Q: What does DFT (r2SCAN) give for an Er_Sc center in tetragonal AgSc2Si2 (space group P4/mbm, #127) (substitution level 1/12) (remark: doubtful: it includes the strain energy of another functional's geometry)?
A: The substitution energy is -0.51 eV.

Task: estimate the DFT (r2SCAN) result for W substituting for Ta in Ba2CoTaO6 (space group Fm-3m) (1 in 4).
Answer: substitution energy 1.71 eV

Task: estimate the TPSS result for a Na_Ca center in hexagonal calcium ruthenium trioxide (space group P6_322, #182) (substitution level 1/6) (remark: doubtful: it includes the strain energy of another functional's geometry).
Answer: substitution energy 3.32 eV

Q: What does r2SCAN+rVV10 give for Pb substituting for In (site 5 of 6) in In6PAs2Sb3 (space group P1) (1 in 12) (remark: doubtful)?
A: The substitution energy is 1.13 eV.

Q: What does DFT (PBEsol) give for a Pd_Ti center in orthorhombic ordered Hf0.5Ti0.5O2 (space group Pnc2, #30) (substitution level 1/4)?
A: The substitution energy is 8.59 eV.

Task: estimate the DFT-LDA result for a Re_Hf center in zircon-type hafnium(IV) silicate (substitution level 1/8) (remark: doubtful: it includes the strain energy of another functional's geometry).
Answer: substitution energy 10.23 eV

Task: estimate the rev-vdW-DF2 result for a Ni_Cu center in tetragonal CuAuSrSi2 (space group I-4m2, #119) (substitution level 1/5) (remark: doubtful: it includes the strain energy of another functional's geometry).
Answer: substitution energy -0.30 eV

Q: What does DFT (r2SCAN) give for W substituting for Mo (site 1 of 3) in TiMo3Al12 (space group Cm) (1 in 6)?
A: The substitution energy is 0.61 eV.